crystal; symmetry; method; result
(XeF2)8(PF5)(IF5)7; I4; r²SCAN+rVV10; formation energy -1.51 eV per atom
calcium-ferrite-type CaGa2O4; Pnma, No. 62; r²SCAN; "density 5.61 g/cm³; energy above competing phases 0 meV/atom; cohesive energy 5.16 eV/atom"
Bi2InTe4; R-3m, No. 166; r²SCAN+rVV10; volume 33.4 Å³ per atom
Ta3Ga2; P4/mbm, No. 127; r²SCAN; "density 13.80 g/cm³; energy above competing phases -41 meV/atom; cohesive energy 6.27 eV/atom; states at Fermi level 0.29 per eV per atom"
thorium orthogermanate (ThGeO4); I41/a, No. 88; HSE; calculated band gap 6.02 eV
Y2SiP; Cmcm, No. 63; optB86b-vdW; formation energy -1.30 eV per atom
YRe2SiC(111) slab; Cmcm, No. 63; r²SCAN+rVV10; surface energy 2.51 J/m²
LaSc2Se4; Cmcm; r²SCAN; formation energy -2.09 eV per atom